Simulation summary

Within r²SCAN+D4, Sr at the Na position in KNa2BO3 (space group Pmmn, #59) (1-in-8 replacement) is found to have a substitution energy of 0.88 eV.